Compound, Symmetry, Theory, Spectral width of the hyperbolic regime [eV], Average interband contribution to Im(ε) in the 800–2500 nm range
Ca2RhIrGe4, "Amm2, No. 38", r²SCAN, 0.00, 25